- baddeleyite (ZrO2), oxygen–niobium defect pair (O_i–Nb_Zr), charge 0, spin 1/2, about C1 symmetry, nucleus: Zr with 8 O at 2.05 to 2.38 Å, 2.19 Å from the atom with the most spin: DD-PBE0 on HSE06 geometries (remark: this charge is never the stable one; the isotropic part lacks core polarization) ⁹¹Zr anisotropic hyperfine coupling constant b (A∥ = a + 2b) 0.46 MHz
- HfZrO4 (Pc, no. 7), yttrium–fluorine defect pair (Y_Zr–F_O), polar orthorhombic phase, Hf and Zr in alternate (001) planes, charge -1, spin 1/2, on the O site with 1 Hf and 2 Zr at a mean 2.11 Å, about C1 symmetry, nucleus: Zr with 6 O at 2.11 to 2.40 Å and 1 F at 2.19 Å, with the most spin: PBEsol on HSE06 geometries (remark: hardly checked against measurements for such a metal; this charge is never the stable one; the orbital term is left out, and may be large; the isotropic part lacks core polarization) ⁹¹Zr anisotropic hyperfine coupling constant b (A∥ = a + 2b) -11.4 MHz
- zircon (ZrSiO4), nitrogen–nitrogen defect pair (N_O–N_O), charge -1, spin 1/2, about C1 symmetry, nucleus: Zr with 7 O at 2.13 to 2.30 Å and 1 N at 2.16 Å, 2.16 Å from the atom with the most spin: HSE06 hybrid DFT (remark: this charge is never the stable one; the isotropic part lacks core polarization) ⁹¹Zr anisotropic hyperfine coupling constant b (A∥ = a + 2b) -1.13 MHz
- alpha-quartz SiO2, zirconium–sulfur defect pair (Zr_Si–S_O), charge +1, spin 1/2, about C1 symmetry, nucleus: Zr with 5 O at 1.90 to 2.57 Å and 1 S at 2.75 Å, part of the defect, 2.75 Å from the atom with the most spin: PBEsol on HSE06 geometries (remark: the isotropic part lacks core polarization) ⁹¹Zr anisotropic hyperfine coupling constant b (A∥ = a + 2b) 0.29 MHz
- sapphire (Al2O3), zirconium–carbon defect pair (Zr_Al–C_Al), charge -1, spin 1/2, about C1 symmetry, nucleus: Zr with 7 O at 1.91 to 2.82 Å and 1 C at 2.24 Å, part of the defect, 2.24 Å from the atom with the most spin: PBEsol on HSE06 geometries (remark: this charge is never the stable one; the isotropic part lacks core polarization) ⁹¹Zr anisotropic hyperfine coupling constant b (A∥ = a + 2b) -8.37 MHz
- HfO2 (Pca21), C on O's site next to Zr on Hf's site, charge +1, spin 1/2, on the O site with 4 Hf at a mean 2.18 Å, about C1 symmetry, nucleus: Zr with 7 O at 1.97 to 2.80 Å and 1 C at 2.25 Å, part of the defect, 2.25 Å from the atom with the most spin: DD-PBE0 on HSE06 geometries (remark: the electron may be partly the host's own; the isotropic part lacks core polarization) ⁹¹Zr anisotropic hyperfine coupling constant b (A∥ = a + 2b) -0.48 MHz